DFT results

We ran r2SCAN+rVV10 on RbUO3Cl [P21/m] and found that its net magnetic moment μ is 0.00 Bohr magnetons per atom. When LiOH·H2O [P2] is calculated with r2SCAN+D4, the net magnetic moment μ is 0.00 Bohr magnetons per atom. When rubidium orthovanadate [I-42m] is calculated with r2SCAN+rVV10, the net magnetic moment μ is 0.00 Bohr magnetons per atom. When B2Hg2O5 [C2/c] is calculated with r2SCAN+rVV10, the net magnetic moment μ is 0.00 Bohr magnetons per atom. When Fe2O13P2V2 [C2] is calculated with r2SCAN+U, the net magnetic moment μ is 0.00 Bohr magnetons per atom. When V3Ru2Ir4Ga3 [Imm2] is calculated with r2SCAN meta-GGA, the net magnetic moment μ is 0.00 Bohr magnetons per atom. When S2Te3Zr3 [R-3m] is calculated with r2SCAN meta-GGA, the net magnetic moment μ is 0.00 Bohr magnetons per atom. When AlGe2LuZn [P3m1] is calculated with r2SCAN meta-GGA, the net magnetic moment μ is 0.00 Bohr magnetons per atom. We ran r2SCAN+U+rVV10 on manganese bromide [P-1] and found that its net magnetic moment μ is 1.11 Bohr magnetons per atom. When cesium auride [Fm-3m] is calculated with DFT (PBE), the net magnetic moment μ is 0.00 Bohr magnetons per atom. When Y2Ni2BiSb [Cm] is calculated with r2SCAN meta-GGA, the net magnetic moment μ is 0.00 Bohr magnetons per atom. We ran DFT (PBE) on thallium metavanadate [Pbcm] and found that its net magnetic moment μ is 0.00 Bohr magnetons per atom. When Br6PtSn [P1] is calculated with rev-vdW-DF2, the net magnetic moment μ is 0.00 Bohr magnetons per atom. We ran r2SCAN meta-GGA on InLu2N3 [P-3m1] and found that its net magnetic moment μ is 0.00 Bohr magnetons per atom. We ran HSE06 hybrid DFT on Cu2Se3Si [Cc] and found that its net magnetic moment μ is 0.00 Bohr magnetons per atom. We ran r2SCAN+rVV10 on AsNaPbTe3 [Cm] and found that its net magnetic moment μ is 0.00 Bohr magnetons per atom.